First-principles data

| compound | symmetry | system | theory | remark | surface energy σ [J/m²] |
|---|---|---|---|---|---|
| Ga4AlP4Sb | Cm | (010) surface, 5.9 Å film | DFT (r2SCAN) | - | 0.9 |
| CoNi2Cu | P4/mmm | (110) surface, 3.5 Å film | EAM (force field) | - | 1.9 |
| V8N | P42/mnm | (100) surface, 12.9 Å film | HISS | doubtful: it includes the strain energy of another functional's geometry | 3.1 |
| orthorhombic CoMgAs(110) surface | Pnma | slab thickness = 6.7 Å | DFT (PBEsol) | - | 1.6 |